DFT results

| crystal | space group | functional | formation energy referenced to the Fm-3m phases of HfN and ZrN [meV/atom] |
|---|---|---|---|
| hafnium zirconium nitride (HfZrN2) | P4/mmm | PET-OMat-S (machine-learned potential) | 1.442 |